First-principles data

Ni(CO)4 adsorbed on Ni-terminated δ-Ni2Si(100) (axes b < a < c) precovered with 3.8 CO per nm², 1.05 nm² cell by RPBE//rev-vdW-DF2 (remark: the same calculation in rev-vdW-DF2 missed its lab check on clean surfaces; the layer rearranges into a higher form than its reference, and a lower one may exist; it may split as it lands; an adsorbed state may be short-lived) => change in adsorption energy relative to the clean surface (positive = weaker binding) 0.70 eV
SiCl4 adsorbed on Si-terminated PtSi(011) (axes b < a < c) precovered with 10.1 Pt per nm², 1.58 nm² cell by r2SCAN+rVV10//rev-vdW-DF2 (remark: the same calculation in rev-vdW-DF2 missed its lab check on clean surfaces; it binds differently on the clean surface) => change in adsorption energy relative to the clean surface (positive = weaker binding) -0.37 eV
NH2NH adsorbed on Mo(110) precovered with 2.3 acac per nm², 1.75 nm² cell, acac: acetylacetonate by r2SCAN+rVV10//rev-vdW-DF2 (remark: the same calculation in rev-vdW-DF2 missed its lab check on clean surfaces; the layer has a lower arrangement that the search missed; the clean surface's cell may differ in width) => change in adsorption energy relative to the clean surface (positive = weaker binding) 0.38 eV
Ru(PhEt)(chd) adsorbed on Ru(10-15) precovered with 11.8 H per nm², 1.69 nm² cell, PhEt: ethylbenzene, chd: 1,3-cyclohexadiene by RPBE//rev-vdW-DF2 (remark: the same calculation in rev-vdW-DF2 missed its lab check on clean surfaces; an adsorbate's ring lies on the surface, and has nearly left its metal; a bond is so stretched that an adsorbate may be little more than its pieces; an adsorbed state may be short-lived) => change in adsorption energy relative to the clean surface (positive = weaker binding) 2.09 eV
SiH2I adsorbed on Co/Si-terminated CoSi(100) precovered with 0.6 iPr-dad per nm², 1.56 nm² cell, iPr-dad: 1,4-diisopropyl-1,4-diazabutadiene by optB88-vdW//rev-vdW-DF2 (remark: the same calculation in rev-vdW-DF2 missed its lab check on clean surfaces; the clean surface's cell may differ in width) => change in adsorption energy relative to the clean surface (positive = weaker binding) -0.16 eV
MoBr₄ adsorbed on a silicon-terminated Mo₃Si(110) slab precovered with 7.4 chlorine atoms per nm², simulation cell of 1.35 nm² in the surface plane by RPBE//rev-vdW-DF2 (remark: the same calculation in rev-vdW-DF2 missed its lab check on clean surfaces; the layer rearranges into a higher form than its reference, and a lower one may exist; it may split as it lands; it binds differently on the clean surface) => change in adsorption energy relative to the clean surface (positive = weaker binding) 2.37 eV
CH₂OH adsorbed on the Ir(111) surface with 1.9 preadsorbed Cp ligands per nm², simulation cell of 1.61 nm² in the surface plane by rev-vdW-DF2 (remark: this method missed its lab check on clean surfaces; the layer has a lower arrangement that the search missed; the clean surface's cell may differ in width) => change in adsorption energy relative to the clean surface (positive = weaker binding) 0.16 eV
HCOO adsorbed on Rh(211) precovered with 1.7 (MeCp) per nm², 1.78 nm² cell by RPBE//rev-vdW-DF2 (remark: the same calculation in rev-vdW-DF2 missed its lab check on clean surfaces; the layer has a lower arrangement that the search missed; the clean surface's cell may differ in width) => change in adsorption energy relative to the clean surface (positive = weaker binding) -0.12 eV